Simulation summary

| crystal | space group | case | method | E_surf [J m-2] |
|---|---|---|---|---|
| PbLu2O2 (103) | #139 | - | r2SCAN meta-GGA | 0.87 |
| Zn2InBi5 (20-1) | #8 | - | r2SCAN+rVV10 | 0.44 |
| LiPbI3 | P21/m | (10-1) surface | r2SCAN meta-GGA | 0.10 |
| CuAl7Ti8N16 (10-3) | #2 | - | r2SCAN meta-GGA | 1.39 |